* MoCp(CO)2(NO) adsorbed on Mo(321): rev-vdW-DF2 shortest bond from adsorbate Mo to surface Mo 2.87 Å, shortest bond from adsorbate C to surface Mo 2.19 Å, shortest bond from adsorbate O to surface Mo 2.10 Å, shortest bond from adsorbate N to surface Mo 2.04 Å, longest Mo-C bond length within the adsorbate 2.36 Å, longest C-C bond length within the adsorbate 1.43 Å